Computed values

Calculations on BaTiO3 (perovskite, 8 f.u. cell, 4 Pb in place of Ba) (quasi-random site occupation (one cell), zero-stress geometry) with r2SCAN+rVV10 (remark: not checked against measurements) yield an energy measured from the phase-separated perovskites 0.5 BaTiO3 + 0.5 PbTiO3 of 13.6 meV per formula unit.